Simulation summary

With r2SCAN, we obtain for MoFe2GaN [P4/mmm] a d ln M/d ln V of 1.33 and a bulk modulus of 211 GPa.
With r2SCAN+rVV10 shifted to the HSE06 gap, we obtain for rhombohedral Ba2AsI [R-3m, No. 166] a refractive index at 589 nm (E ⊥ c) of 2.76 and a refractive index along the c axis at 589 nm of 2.73.
With r2SCAN, we obtain for rhombohedral GaIn8Mg6 [R-3, No. 148] a bulk elastic modulus of 42 GPa.
Calculations on rhombohedral CuBiF6 [R-3, No. 148] with r2SCAN+U yield an avg. Bader vol. (Bi) of 17.1 Å³, an avg. Bader vol. (Cu) of 7.1 Å³ and an avg. Bader vol. (F) of 14.9 Å³.
With r2SCAN + spin-orbit coupling, we obtain for KTh2(PO4)3 [C2/c] a hole-band spin splitting of 0.00 meV, a coefficient α of the SOC-induced valence-band spin splitting of 0.00 eV Å, a spin splitting Δ_CB of 0.00 meV and a conduction band spin splitting parameter α_c of 0.00 eV Å.
Calculations on C15H8Co2MoO8 [P-1] with r2SCAN+rVV10 yield a Mo-site V_zz of 4.25 ×10²¹ V/m², a (V_xx − V_yy)/V_zz at the Mo site of 0.92, a magnitude of the Mo quadrupole coupling constant of 2.26 MHz and a max. NQR freq. (Mo) of 0.606 MHz.
Calculations on tetragonal SnAg3Y4 [I4/mmm, No. 139] with r2SCAN yield a Drude plasma energy ħΩ_p of 3.09 eV, a r.m.s. Fermi speed of 3.85 ×10⁵ m/s, an interconnect figure of merit ρλ of 20.9 ×10⁻¹⁶ Ω m², a minimum plasma energy ħω_p of 2.87 eV, a largest intraband plasma frequency of 3.49 eV and a product of bulk resistivity and mean free path (ρ_0λ) along the optimal axis of 17.0 ×10⁻¹⁶ Ω m².
With r2SCAN, we obtain for monoclinic CaRuP2O8 [C2/m, No. 12] an elastic constant C46 of -17.8 GPa.
Calculations on rhombohedral InYPo2 [R-3m, No. 166] with r2SCAN+rVV10 yield an avg. Bader vol. (Y) of 17.6 Å³, an avg. Bader vol. (In) of 30.4 Å³ and an avg. Bader vol. (Po) of 46.7 Å³.
With r2SCAN+rVV10, we obtain for monoclinic HgC2NH8Br3 [P2_1/m, No. 11] an energy spacing of the two uppermost valence bands of 0.00 eV.
Calculations on orthorhombic RhNi3Y4 [Pmm2, No. 25] with r2SCAN yield an unscreened free-carrier plasma energy ħω_p of 3.73 eV, a minimum unscreened plasma energy over polarizations of 2.55 eV, an energy of the lowest-lying plasmon of 9.08 eV, a plasmonic figure of merit −ε′/ε″ at 633 nm of 0.24, a solar absorptance of an opaque sample of 41 % and a T_vis of a 10 nm film of 23 %.
With r2SCAN, we obtain for Sr3Ag4Ge4 [Immm] an avg. Bader vol. (Sr) of 19.8 Å³, an avg. Bader vol. (Ag) of 24.5 Å³ and an avg. Bader vol. (Ge) of 26.2 Å³.